First-principles data

w-aluminum nitride, nearest-neighbor Be_Al–Ti_Al pair, charge -1, spin 1/2, about Cs symmetry, nucleus: Al with 4 N at 1.85 to 1.92 Å, 3.07 Å from the atom with the most spin, mean of 2 alike
functional: DFT-HSE06
remark: the isotropic part lacks core polarization
²⁷Al Fermi contact coupling A_iso: 4.42 MHz
²⁷Al anisotropic hyperfine constant b (A∥ = a + 2b): 0.93 MHz